Computed values

CuBi3O6 (space group P2/m), (110) face, thickness t = 6.3 Å by HSE06 -> theoretical min. direct gap 1.963 eV
BaPb2F5I (space group P4/nmm), (100) face, thickness t = 6.0 Å by HISS -> electron affinity 3.0 eV
Zr3TiMo2N6 (space group C2/m), (100) face, thickness t = 15.5 Å by HSE03 -> work function 3.9 eV
LaYAgCu (space group P4mm) by SevenNet-l3i5 (machine-learned potential) -> bulk modulus B0 58 GPa
Yb2O2S (space group P-3m1), neutral O vacancy, 30-atom cell, from the pure elements by PBEsol -> defect formation enthalpy ΔHf 2.2 eV
Ti2HfSnS8 (space group P-1) by r2SCAN+D3(BJ) -> mean atomic volume 21 A^3/atom
Mg4La3Ag4 (space group Immm) by PBEsol -> cell parameter a 4.417 Å, lattice parameter b 8.040 Å, c 14.96 Å, theoretical density 5.908 g cm⁻³, average nearest-neighbor distance 2.915 Å, mean nearest-neighbour (NN) distance of lanthanum for a coordination number of 13 3.419 Å
AlAsSe3 (space group C2/m), neutral Se-site vacancy (V_{Se}) (next to 2 As), simulation box of 30 atoms by HSE06+D3(BJ) (remark: doubtful: the cell, or its vacuum, may be too small for this result) -> theoretical widest gap in the density of states around EF 0.401 eV, theoretical E_LUMO − E_HOMO 0.256 eV
Y5Ni2Bi (space group Fmmm), neutral Ni interstitial (Ni_{i}), simulation box of 32 atoms by PBEsol -> density of electronic states g(E) within roughly 0.4 eV on either side of the Fermi level 0.965 states/eV per atom
TiIrCoGe (space group I-4m2), neutral Ge on the Co site (Ge_{Co}), 32-atom supercell, referenced to the pure elements by LDA (remark: doubtful: it includes the strain energy of another functional's geometry) -> defect formation enthalpy ΔHf 1.8 eV
HgZn2S3, (11-20) film, about 8 Å thick (on the ordered crystal's own axes), with Se for the outermost S by HSE06 -> theoretical E_gap 2.6 eV
Pt4S3Se5, 2D form by HSE06 (remark: doubtful) -> electron affinity 4.2 eV
Zr3GeN2 (space group P6_3/mmc), neutral N on the Ge site (N_{Ge}), simulation box of 36 atoms by r2SCAN -> average displacement of first-nearest-neighbor atoms away from the defect site -0.019 Å, maximum host-atom displacement 0.085 Å
SrCuNiF6 (space group C2) by PBEsol -> GH 23.49 GPa, Young's modulus (Voigt–Reuss–Hill average) 63.33 GPa, highest spin magnetic moment among all atomic sites 1.719 μ_B, Poisson's ratio νH in the Hill approximation 0.348, isotropic aggregate VP 4.831 km s⁻¹, isotropic aggregate VS 2.333 km s⁻¹
ytterbium hexaboride (space group Pm-3m), (110) face, thickness t = 14.5 Å by r2SCAN -> average nearest-neighbor distance 1.839 Å, z_max − z_min of the slab's atomic positions 13.35 Å, shortest interatomic contact 1.623 Å
hexagonal SrNiO3 (space group P63/mmc) by r2SCAN+rVV10 -> electron effective mass m* 1.33 m₀
Mg5In2Ga (space group I4/mmm), (100) surface, 6.7 Å film by r2SCAN (remark: doubtful) -> density of electronic states g(E) within roughly 0.2 eV on either side of the Fermi level 0.466 states/eV per atom
MgTi2C (space group P63/mmc), neutral Mg vacancy, 32-atom cell by r2SCAN -> density of electronic states g(E) within roughly 0.4 eV on either side of the Fermi level 0.689 states/eV per atom
V4AgS8 (space group I-4m2) by MACE-MPA-0 (machine-learned potential) (remark: without LO-TO splitting) -> top zone-centre optical mode 367 cm⁻¹
Mg5Zn4 (space group I4/mmm), (100) face, thickness t = 17.5 Å by r2SCAN -> density of electronic states g(E) within roughly 0.2 eV on either side of the Fermi level 0.372 states/eV per atom
MgCd2ZnTe4 (space group Pm), Al incorporated on the Zn sublattice (Al_{Zn}), sublattice concentration 1/4 by HSE06 -> theoretical widest gap in the density of states around EF 1.557 eV, theoretical E_LUMO − E_HOMO 0.000 eV
Ta3Si5C8 (space group P3m1), N substituting for C (site 3 of 8), 12.5% N by r2SCAN -> density of electronic states g(E) within roughly 0.4 eV on either side of the Fermi level 0.299 states/eV per atom
In4AlP3Sb2 (space group I-4m2), (100) face, thickness t = 4.3 Å by r2SCAN+D3(BJ)-ATM -> γ_surf 0.6 J/m2
W2SSe3 (space group Pmm2), As incorporated on the Se sublattice (As_{Se}) (site 1 of 3), sublattice concentration 1/12 by LDA (remark: doubtful: the moment doesn't fit the electron count, so bands are partly filled on this k-mesh) -> net μ_spin per cell 0.643 μ_B, highest spin magnetic moment among all atomic sites 0.077 μ_B